TiVCN in P4mm, no. 99 by MACE-MPA-0 (machine-learned potential) => volume 9.4 Å³/atom
CdSnTeO6 in P312, no. 149 by DD-RSH-CAM => calculated Eg^dir 5.355 eV
CrTe2 in Pa-3, no. 205 by r2SCAN meta-GGA (remark: without LO-TO splitting) => top zone-centre optical mode 208 cm-1
Cs2HgPo2 in C2/m, no. 12, under uniaxial strain of +1.5% in the [001] direction, other dimensions fixed by DFT (PBEsol) => strain energy per atom 0.702 meV atom⁻¹, axial stress under uniaxial loading (tensile positive) 0.256 GPa